First-principles data

gaseous Nb(NtBu)Br, name: bromo(tert-butylimido)niobium; binary-encounter-Bethe (BEB) theory on Hartree-Fock orbitals with an ωB97M-V threshold (remark: not checked against measurements); total cross section for ionization by electron impact at 8 eV: 0.152 Å²; total cross section for ionization by electron impact at 10 eV: 0.710 Å²
CH2NH adsorbed on Al/Ru-terminated RuAl(110); optB88-vdW//rev-vdW-DF2 (remark: the same calculation in rev-vdW-DF2 missed its lab check on binding energies); ΔG_ads (harmonic approximation, 200 °C, 10 Pa): -0.50 eV; ΔG_ads (harmonic approximation, 300 °C, 10 Pa): -0.23 eV; ΔG_ads (harmonic approximation, 400 °C, 10 Pa): 0.04 eV
native N atom near the interface of Si₃N₄ on Si(001), 2.0 Å into the amorphous Si3N4 from interface 2, total charge +1, reaction: H in a bond of the channel → H on the interface's N; r2SCAN meta-GGA (remark: one path at one site in one model; only H's modes are counted; not checked against measurements); zero-point energy contribution to the forward reaction barrier for hydrogen (¹H): -0.054 eV; zero-point energy of the transition state minus that of the reactant state, with deuterium: -0.038 eV; ZPE correction to the reverse activation energy (H): -0.161 eV; zero-point contribution to the barrier of the back reaction with deuterium: -0.114 eV; ZPE(final state) − ZPE(initial state), H isotope: 0.107 eV; ZPE(final state) − ZPE(initial state), D isotope: 0.076 eV
amorphous In-Ga-Zn oxide (In:Ga:Zn = 2:2:1), O atom (of a hydroxyl; neighbours Ga at 1.87 Å (which has 4 O), Ga at 2.05 Å (5 O); H at 0.997 Å; 1.0 Å from the defect) at interstitial H (charge +1; as a hydroxyl; nearest metals Ga at 2.2 Å, Ga at 2.5 Å, Ga at 2.7 Å, In at 2.8 Å and Ga at 3.3 Å), 1 eV broadening, energy scale calibrated to ZnO's measured peak; LAK with a full core hole on r2SCAN geometries (remark: not checked against measurements; a learned potential made the glass); X-ray absorption cross-section σ at O K-edge peak 1 of 3: 1.06 Mb; O K-edge XAS peak cross-section (peak 2 of 3): 1.29 Mb; σ_abs at the 3rd of 3 O K-edge peaks: 0.82 Mb